Computed values

Compound & Space group & Method & ΔE$_{hull}$ [meV per atom] & Cohesive energy of the solid [eV atom⁻¹] & Crystallographic density D$_{x}$ [g/cm3] & Heat of formation with spin-orbit effects included [eV atom⁻¹] \\
\hline
KGdTe$_{2}$O$_{8}$ & Cmcm & r²SCAN & 0.0 & 4.51 & 5.97 & -1.824 \\